{"compound": "CdSnSBr2", "space_group": "Cmcm", "method": "r2SCAN+rVV10", "volumetric mass density [g cm⁻³]": 5.19, "energy relative to competing phases [meV atom⁻¹]": -5, "cohesive energy [eV atom⁻¹]": 3.01, "observed": "CdSnSBr2 (orthorhombic): density = 5.227 g/cm³ (calculated from X-ray cell)"}
{"compound": "CaPb2O3", "space_group": "Pmmm", "method": "r2SCAN", "volumetric mass density [g cm⁻³]": 6.67, "cohesive energy [eV atom⁻¹]": 4.31, "N(EF) [per eV per atom]": 0.098}
{"compound": "PtTlPb", "space_group": "F-43m", "method": "r2SCAN", "volumetric mass density [g cm⁻³]": 13.39, "energy relative to competing phases [meV atom⁻¹]": 9, "cohesive energy [eV atom⁻¹]": 3.72, "N(EF) [per eV per atom]": 0.38}
{"compound": "Sr2AlNbO6", "space_group": "Fm-3m", "method": "r2SCAN", "volumetric mass density [g cm⁻³]": 5.50, "energy relative to competing phases [meV atom⁻¹]": -48, "cohesive energy [eV atom⁻¹]": 6.36}
{"compound": "NbSiAs", "space_group": "P4/nmm", "method": "r2SCAN+rVV10", "volumetric mass density [g cm⁻³]": 6.74, "energy relative to competing phases [meV atom⁻¹]": -74, "cohesive energy [eV atom⁻¹]": 5.56, "N(EF) [per eV per atom]": 0.18}
{"compound": "Sb2O3", "space_group": "P42/nmc", "method": "r2SCAN+rVV10", "volumetric mass density [g cm⁻³]": 6.12, "cohesive energy [eV atom⁻¹]": 4.23, "observed": "Sb2O3 (phase not stated): density = 5.76 g/cm³, cohesive energy = 4.0547 eV per atom (0 K)"}
{"compound": "Ca3MgSi2", "space_group": "Pmn21", "method": "r2SCAN+rVV10", "volumetric mass density [g cm⁻³]": 2.22, "energy relative to competing phases [meV atom⁻¹]": 26, "cohesive energy [eV atom⁻¹]": 3.52}
{"compound": "CsSnIBr2", "space_group": "Pmc21", "method": "r2SCAN", "volumetric mass density [g cm⁻³]": 4.21, "energy relative to competing phases [meV atom⁻¹]": 2, "cohesive energy [eV atom⁻¹]": 2.83}
{"compound": "BaHfTeSe2", "space_group": "Pnma", "method": "r2SCAN+rVV10", "volumetric mass density [g cm⁻³]": 6.75, "energy relative to competing phases [meV atom⁻¹]": 68, "cohesive energy [eV atom⁻¹]": 5.08}
{"compound": "TlBaScBr6", "space_group": "P321", "method": "r2SCAN+rVV10", "volumetric mass density [g cm⁻³]": 5.07, "energy relative to competing phases [meV atom⁻¹]": 25, "cohesive energy [eV atom⁻¹]": 3.89}
{"compound": "RbBr3", "space_group": "R-3m", "method": "r2SCAN", "volumetric mass density [g cm⁻³]": 3.83, "energy relative to competing phases [meV atom⁻¹]": 35, "cohesive energy [eV atom⁻¹]": 2.21}
{"compound": "T2-phase Ta5GeB2", "method": "PBE", "volumetric mass density [g cm⁻³]": 14.44, "energy relative to competing phases [meV atom⁻¹]": -43, "cohesive energy [eV atom⁻¹]": 7.71, "N(EF) [per eV per atom]": 0.34}
{"compound": "Cd2SiO4", "space_group": "Fddd", "method": "r2SCAN", "volumetric mass density [g cm⁻³]": 6.01, "energy relative to competing phases [meV atom⁻¹]": -13, "cohesive energy [eV atom⁻¹]": 4.67}
{"compound": "Pd6PbSe2", "space_group": "I4mm", "method": "r2SCAN", "volumetric mass density [g cm⁻³]": 10.18, "energy relative to competing phases [meV atom⁻¹]": 49, "cohesive energy [eV atom⁻¹]": 3.88, "N(EF) [per eV per atom]": 0.38}
{"compound": "Cu3Ge4As7", "space_group": "C2", "method": "r2SCAN", "volumetric mass density [g cm⁻³]": 5.54, "energy relative to competing phases [meV atom⁻¹]": 13, "cohesive energy [eV atom⁻¹]": 3.42, "N(EF) [per eV per atom]": 0.40}
{"compound": "Li3Pd2", "space_group": "R-3m", "method": "r2SCAN", "volumetric mass density [g cm⁻³]": 5.70, "energy relative to competing phases [meV atom⁻¹]": 21, "cohesive energy [eV atom⁻¹]": 2.94, "N(EF) [per eV per atom]": 0.20}
{"compound": "Mg3ZnTe", "space_group": "R3m", "method": "r2SCAN+rVV10", "volumetric mass density [g cm⁻³]": 3.80, "energy relative to competing phases [meV atom⁻¹]": 262, "cohesive energy [eV atom⁻¹]": 2.12, "N(EF) [per eV per atom]": 0.41}
{"compound": "Tb2Pd4AsP3", "space_group": "P4mm", "method": "r2SCAN", "volumetric mass density [g cm⁻³]": 8.91, "energy relative to competing phases [meV atom⁻¹]": 55, "N(EF) [per eV per atom]": 0.26}
{"compound": "NaBaSb", "space_group": "P-62m", "method": "r2SCAN+rVV10", "volumetric mass density [g cm⁻³]": 4.47, "energy relative to competing phases [meV atom⁻¹]": -80, "cohesive energy [eV atom⁻¹]": 3.12}
{"compound": "Ga3TaSi2N4", "space_group": "P-6m2", "method": "r2SCAN+rVV10", "volumetric mass density [g cm⁻³]": 6.31, "energy relative to competing phases [meV atom⁻¹]": 160, "cohesive energy [eV atom⁻¹]": 5.43, "N(EF) [per eV per atom]": 0.27}
{"compound": "Pd2CuGa", "space_group": "I4/mmm", "method": "PBEsol", "volumetric mass density [g cm⁻³]": 10.66, "N(EF) [per eV per atom]": 0.24}
{"compound": "KBi(IO3)4", "space_group": "Cc", "method": "r2SCAN+rVV10", "volumetric mass density [g cm⁻³]": 5.52, "energy relative to competing phases [meV atom⁻¹]": 1, "cohesive energy [eV atom⁻¹]": 3.13}
{"compound": "KSnP", "space_group": "P63mc", "method": "r2SCAN+rVV10", "volumetric mass density [g cm⁻³]": 3.60, "energy relative to competing phases [meV atom⁻¹]": -43, "cohesive energy [eV atom⁻¹]": 3.11}
{"compound": "Sm2O2S", "space_group": "P-3m1", "method": "r2SCAN", "volumetric mass density [g cm⁻³]": 6.80, "energy relative to competing phases [meV atom⁻¹]": -124, "observed": "density = 6.9 g/cm³ (hexagonal)"}